Q: What does r2SCAN+rVV10 give for PdTi2S4 (No. 12)?
A: The energy of formation is -1.33 eV/atom.

Task: estimate the r2SCAN+U result for NiPtGeO5 (No. 2).
Answer: energy of formation -1.27 eV/atom

Q: What does r²SCAN give for NaAgFe2S4 (I-4)?
A: The energy of formation is -0.67 eV/atom.

Q: What does r2SCAN+U give for MnGeO2(BO3) (No. 14)?
A: The energy of formation is -2.16 eV/atom.

Q: What does r²SCAN give for Ta4B3 (No. 47)?
A: The energy of formation is -0.75 eV/atom.

Task: estimate the r2SCAN+rVV10 result for InAlSe2S (No. 9).
Answer: energy of formation -0.88 eV/atom

Task: estimate the r²SCAN result for Sr7LaTi6V2N16 (P4mm).
Answer: energy of formation -1.53 eV/atom

Task: estimate the r2SCAN+rVV10 result for IrSF (No. 148).
Answer: energy of formation -1.00 eV/atom

Task: estimate the r²SCAN result for Tm3Rh8Sb4 (Fm-3m).
Answer: energy of formation -0.80 eV/atom

Q: What does r2SCAN+rVV10 give for Cu5GaO3S (P21/c)?
A: The energy of formation is -0.80 eV/atom.

Task: estimate the r²SCAN result for CrSi3 (No. 62).
Answer: energy of formation 0.05 eV/atom

Task: estimate the r²SCAN result for SrGaS3 (No. 5).
Answer: energy of formation -1.39 eV/atom

Task: estimate the r²SCAN result for TiRu3O8 (No. 71).
Answer: energy of formation -1.68 eV/atom

Q: What does r²SCAN give for Co2ZnSi (No. 225)?
A: The energy of formation is -0.24 eV/atom.

Task: estimate the r2SCAN+rVV10 result for In2SbSe5 (No. 156).
Answer: energy of formation -0.49 eV/atom

Task: estimate the r2SCAN+U result for MnAlO2(BO3) (No. 2).
Answer: energy of formation -2.56 eV/atom

Task: estimate the r²SCAN result for LiZnP (P63/mmc).
Answer: energy of formation -0.54 eV/atom

Q: What does r²SCAN give for Cd7CoCr22S40 (C2)?
A: The energy of formation is -1.00 eV/atom.

Task: estimate the r2SCAN+rVV10 result for MgAlAsTe (No. 156).
Answer: energy of formation -0.63 eV/atom

Task: estimate the r2SCAN+U result for Zn3Co2MnO6 (Pm).
Answer: energy of formation -1.58 eV/atom

Task: estimate the r²SCAN result for Mg3ZrO5 (P42/mmc).
Answer: energy of formation -2.95 eV/atom

Q: What does r2SCAN+U give for Cu2NiO3 (No. 65)?
A: The energy of formation is -0.68 eV/atom.

Q: What does r²SCAN give for lithium superoxide (LiO2) (No. 61)?
A: The energy of formation is -0.95 eV/atom.

Task: estimate the revTPSS result for CaYPt2 (No. 63).
Answer: energy of formation -0.93 eV/atom